{"formula": "α-quartz SiO₂(101̄0) surface with 7.6 vicinal Si-OH groups per nm²", "case": "etch step (*O)3Si(OH) + HF(g) + H2O(g) → (*O)3SiF + H2O(g) + H2O(g) (HF replacing OH, with H2O as the proton's relay), simulation box with 1.31 nm² in-plane area", "xc": "HSE06-D3(BJ)//r2SCAN+rVV10", "remark": "r2SCAN+rVV10 missed its lab check on barriers; the saddle may be that of another motion", "ΔE‡ relative to the adsorbed reactants [eV]": 1.32, "TS energy relative to isolated reactants [eV]": -0.02, "reverse barrier height measured from the adsorbed product state [eV]": 1.30, "max(E_later − E_earlier) over all pairs of states on the reaction pathway, desorption included [eV]": 1.40}